According to LAK, InBNP [P3m1] (pressurized to 7.5 GPa) has a V/N of 13.6 Å³ per atom.
At the r²SCAN level, Zr2PdCu [P4/mmm] shows a V/N of 17.9 Å³ per atom.